Computed values

According to r²SCAN+rVV10, the etch step *TaF + *F → TaF2(g) (the Ta is an adatom, and takes F from the terrace) on Ta(110) with 0.8 F per nm² on its terrace (1.23 nm² cell) (remark: not checked against measurements; a higher saddle may lie on the way) has an activation barrier of 0.71 eV and a reverse activation energy from the adsorbed products of 1.05 eV.
At the r²SCAN+rVV10 level, the etch step Br2(g) → Br (on a further H) + Br (on a further Si), with the surface's Si-Si and Si-H parted, which frees HBr, with the surface's Si-H formed (the first reaction of Br2 near the Si-Si back bond of (*Si)2SiBr2; once the site has reacted with 1 HBr) on (111) surface of silicon with one H atop every top-layer Si atom (1.15 nm² cell) (remark: this method missed its lab check on barriers; another bond may react more easily) shows an E_a from the adsorbed state of 0.78 eV, an E_TS − E_separated reactants of 0.37 eV, an energy barrier for the back reaction of 0.45 eV and an overall energy barrier (largest energy rise from any state to any later state) of 0.78 eV.
According to HSE06-D3(BJ)//r²SCAN+rVV10, the reaction O-Si(OEt)3* + O3 → O-Si(OEt)2(OCHMe-OOOH)* (oxidant's insertion; following O-H* + Si(OEt)4 → O-Si(OEt)3* + EtOH; the grafted Si is bonded to one O of the surface) on α-cristobalite SiO2(101) with single silanols (one OH per surface Si) at 4.9 per nm² (1.63 nm² cell) (remark: not checked against measurements; one determinant describes ozone poorly) has an E_a from the adsorbed state of 0.66 eV, an E_TS − E(separated reactants) of 0.42 eV, an activation energy for the back reaction of 2.96 eV and an overall activation energy, largest rise from any state to a later one of 0.66 eV.
According to RPBE//r²SCAN+rVV10, the reaction SiH3Cl(g) → SiH2Cl* + H* (dissociative adsorption; SiH2Cl goes to the Ge rest atom and H to the Ge adatom) at an adatom and the nearest rest atom (bare Ge and bare Ge) on adatom-reconstructed clean Ge(111)-2×2 (1.66 nm² cell) (remark: r2SCAN+rVV10 missed its lab check on barriers) has an E_a from the adsorbed state of 0.78 eV, an E_TS − E(separated reactants) of 0.97 eV, an activation energy for the back reaction of 0.30 eV and an overall activation energy, largest rise from any state to a later one of 0.97 eV.
According to r²SCAN on r²SCAN+rVV10 geometries, the reaction Zr-O + NH3 → Zr-NH2 + H-O of one molecule with one Zr-O bond in amorphous phase of Zr2Al2O7 (at one 2.02 Å bond picked as typical, with the attacked Zr bonded to 7 O, and the leaving O to 1 Al and 2 Zr at angles of 106° and 121° to the bond) (remark: barely checked against measurements; a learned potential made the glass; other bonds change too; probably about 0.2 eV too low, to judge by coupled cluster on molecules; the search is unsure in glasses with a metal; includes the molecule's move from another atom, where it may react more easily; the attacked bond doesn't fully break) has an activation energy relative to the molecule's lowest-energy state next to the bond of 0.43 eV.
At the RPBE//r²SCAN+rVV10 level, the ligand transfer O* + PF5 → O-PF4* + F*, which hands F to a top Mg atom (originally bonded to 5 O) on unpassivated MgO(100) surface (1.41 nm² cell) (remark: not checked against measurements; a higher saddle may lie on the way; a lower path may exist; the saddle covers only part of the step; the saddle may be that of another motion) shows an E_a from the adsorbed state of 1.92 eV and an E_TS − E_separated reactants of 0.43 eV.
At the RPBE//r²SCAN+rVV10 level, the reaction O-H* + TiI4 → O-TiI3* + HI (first ligand exchange) on hydroxylated HfO2(-111) of the monoclinic phase, with 2.3 terminal and 2.3 bridging OH groups per nm² (1.31 nm² cell) (remark: r2SCAN+rVV10 missed its lab check on barriers; a lower path may exist) shows an energy barrier from an intermediate of 0.97 eV, a barrier height measured from the separated reactants of 1.00 eV, a backward barrier from an intermediate of 0.95 eV and an overall energy barrier including desorption (largest rise from any state to a subsequent one) of 1.00 eV.
At the r²SCAN on r²SCAN+rVV10 geometries level, the reaction La-O + CH3OH → La-OCH3 + H-O of one molecule with one La-O bond in amorphous La2Si2O7 (at one 2.16 Å bond picked for a low transition state and for a low product, with the attacked La bonded to 6 O, and the leaving O to 3 La at angles of 127° and 138° to the bond) (remark: barely checked against measurements; a learned potential made the glass; other bonds change too; probably about 0.2 eV too low, to judge by coupled cluster on molecules; the search is unsure in glasses with a metal; the attacked bond doesn't fully break; the starting state may be no true minimum) shows an activation energy relative to the molecule's lowest-energy state next to the bond of 0.77 eV.
At the RPBE//r²SCAN+rVV10 level, the etch step (*C)2(*CF)CF + HF(g) → (*C)(*CF)CF2 + *CH (HF breaking the C-C back bond) on diamond(100)-(2×1), with one F on each dimer atom (1.01 nm² cell) (remark: r2SCAN+rVV10 missed its lab check on barriers) shows an E_a (from the adsorbed state) of 7.52 eV, an energy of the transition state with respect to the infinitely separated reactants of 7.59 eV, an energy barrier for the reverse reaction of 2.05 eV and an overall activation energy (maximum energy increase from any state to any subsequent state) of 7.59 eV.
At the r²SCAN+rVV10 level, the reaction AlCH3(g) + H* → AlH(CH3)* (insertion in a surface bond) at a surface In atom on H-covered (0001) surface of InN (H on three top atoms in four, 1.30 nm² cell) (remark: not checked against measurements; a carrier lies partly on the slab's underside) shows an E_a from the adsorbed state of 0.58 eV, an E_TS − E(separated reactants) of -2.18 eV and an activation energy for the back reaction of 0.52 eV.
At the HSE06-D3(BJ)//r²SCAN+rVV10 level, the etch step (*Si)SiCl3 → *SiCl + SiCl2(g) (SiCl2 leaving; once the site has reacted with 2 Cl2) on (2×1)-reconstructed Si0.5Ge0.5(100) surface with each dimer atom terminated by one chlorine atom (at the Si that starts bonded to Cl at 2.05, Cl at 2.05, Cl at 2.06 and Si at 2.46 Å, whose 2.06 Å bond breaks, whose 2.46 Å bond breaks, 1.22 nm² cell) (remark: r2SCAN+rVV10 missed its lab check on barriers; includes the strain of a crowded layer; one random arrangement of the alloy) shows an energy barrier of 0.81 eV and an overall energy barrier (largest increase from any state to a subsequent one, including desorption) of 1.18 eV.
According to rev-vdW-DF2//r²SCAN+rVV10, the reaction OH* + N2H4 → NHNH2* + H2O (surface group's replacement) on hydroxylated α-Al2O3(0001) surface bearing 15.3 bridging OH per nm² (1.37 nm² cell) (remark: not checked against measurements; a higher saddle may lie on the way; the product isn't quite the equation's) has an activation energy E_a measured from the adsorbed state of 2.82 eV, a barrier height measured from the separated reactants of 2.15 eV and a reverse activation energy relative to the adsorbed products of 0.28 eV.
According to HSE06-D3(BJ)//r²SCAN+rVV10, the etch step Br2(g) → Br (on 1 As) + Br (on 1 In) (Br2 breaking its Br-Br bond) on bare InAs(110) (1.57 nm² cell) (remark: not checked against measurements; a barrierless path may exist; the saddle may be that of another motion) has an E_a (from the adsorbed state) of 0.09 eV, an energy of the transition state with respect to the infinitely separated reactants of -0.74 eV and an energy barrier for the reverse reaction of 1.83 eV.
According to RPBE//r²SCAN+rVV10, the etch step *Ni + *I → NiI(g) (the Ni is an adatom, and takes I from the terrace) on Ni(111) with 1.2×10¹⁴ I/cm² on its terrace (0.83 nm² cell) (remark: not checked against measurements) has an activation barrier of 0.12 eV and a reverse activation energy from the adsorbed products of 0.13 eV.
At the r²SCAN+rVV10 level, the reaction PH3(g) + CH3* → PH2* + CH4(g) (exchange with a surface group; the molecule's H atom bonds to the surface group's C atom, and the rest of the molecule stays on the surface) at a surface Ga atom on (110) face of GaP, otherwise bare (a neighbouring P bears H, 1.25 nm² cell) (remark: not checked against measurements) shows an activation energy E_a measured from the adsorbed state of 1.13 eV, a barrier height measured from the separated reactants of 0.18 eV and a reverse activation energy relative to the adsorbed products of 1.12 eV.
At the rev-vdW-DF2//r²SCAN+rVV10 level, the reaction AsH3(g) + Cl* → AsH2* + HCl(g) (exchange with a surface group; the molecule's H atom bonds to the surface group's Cl atom, and the rest of the molecule stays on the surface) at a surface Ga atom at the trench's edge on otherwise clean GaAs(001)-β2(2×4) (a neighbouring As bears H, 2.55 nm² cell) (remark: not checked against measurements) shows an E_a from the adsorbed state of 1.60 eV, an E_TS − E(separated reactants) of 1.04 eV and a reverse activation energy from the adsorbed products of 0.92 eV.